Calculated properties

FeCo3Ni2 (P2/m)
functional: PBEsol
cell volume per atom: 11 A^3/atom

KSbF6 (Fm-3m)
functional: PET-MAD-S 1.6 (machine-learned potential)
cell volume per atom: 23 A^3/atom

KHf2N3 (P-3m1)
functional: PBEsol
harmonic mean of the directional hole effective masses: 0.439 m_e
arithmetic mean of the Voigt and Reuss shear moduli: 88.94 GPa
Young's modulus E in the Hill approximation: 221.7 GPa
C11: 352.9 GPa
C12: 104.6 GPa

Ir2PdGa3 (P4/mmm)
functional: MACE-MPA-0 (machine-learned potential)
remark: without LO-TO splitting
highest-frequency Γ mode without LO–TO splitting: 207 cm^-1

LuYInGa intermetallic (#99)
functional: rSCAN
enthalpy of formation: -0.6 eV atom⁻¹

KTlCu2Br4 (potassium thallium copper bromide) (#23)
functional: PBEsol
cell volume per atom: 29 A^3/atom

omega-phase Zr
functional: r2SCAN
ρ(300 K): 42 μΩ cm
lab value: Zr (P63/mmc): resistivity = 41.7 μΩ cm (273 K)

Ta2CrFe (Fm-3m)
functional: LDA
electronic density of states near the Fermi level (within about 0.2 eV): 0.544 states/eV per atom
average Fermi velocity: 3.096 10⁵ m/s

Ti3Pt (Pm-3n), at 4.5 GPa
functional: rVV10
lowest optical phonon frequency at Γ (imaginary shown as negative): 114.6 cm^-1

Cl1 Fe1 K1 O6 (#149)
functional: r2SCAN
remark: doubtful
harmonic mean of the directional hole effective masses: 2.093 m_e

CsPb2F5 (I4/mmm)
functional: r2SCAN
remark: without LO-TO splitting
highest-frequency Γ mode without LO–TO splitting: 307 cm^-1

Cs2AgAuTiS4 (C222), at 1 GPa
functional: PBEsol
low-frequency dielectric constant: 9

Al1 Ga4 In1 N1 P5 (#8)
functional: PET-MAD-S 1.6 (machine-learned potential)
bulk modulus: 85 GPa

Ca3Ag2Ga intermetallic (#65)
functional: LAK
electronic density of states near the Fermi level (within about 0.2 eV): 0.496 states/eV per atom

Al2GaP3 (R3)
functional: PBEsol
calculated band-gap energy: 1.6 eV

Ba2PdCuP2 (P-6m2)
functional: PBEsol
calculated band-gap energy: 0.0 eV

1T-HfS2, uniaxial [11-20] strain of +1.5%
functional: rev-vdW-DF2
calculated minimum direct energy gap: 1.810 eV

Ge1 Rb2 S4 Zn1 (#121)
functional: PBEsol
Debye temperature from elastic constants: 235.2 K

ZnSnO3 (zinc tin oxide) (#38)
functional: rigid-ion Morse (force field)
cell volume per atom: 17 A^3/atom

Sc2CoPd intermetallic (#123)
functional: r2SCAN+SOC
electronic density of states near the Fermi level (within about 0.2 eV): 0.380 states/eV per atom
largest on-site spin moment: 1.394 μB
largest magnitude of the atomic orbital moment μL: 0.043 μB

CeNiO3 (cerium nickel oxide) (#167)
functional: PBEsol
density: 7.627 g/cc
mean NN distance: 2.007 Å
unit-cell parameter a: 5.444 Å
unit-cell edge length c: 12.56 Å
average distance d_avg from Ce to the 9 nearest atoms: 2.523 Å

Au3 Se1 Ta1 Te3 (#160)
functional: PBEsol
Debye temperature from elastic constants: 152.4 K

Cu2 Ge1 Mg1 Te4 (#121), under 6 GPa
functional: HSE06
calculated band-gap energy: 1.0 eV

LiSc2TaO6 (R3), +1.5% biaxial strain in the (0001) plane
functional: MACE-MPA-0 (machine-learned potential)
energy difference ΔE with respect to the unstrained lattice: 4.654 meV atom⁻¹
mean in-plane stress (negative in compression): 4.108 GPa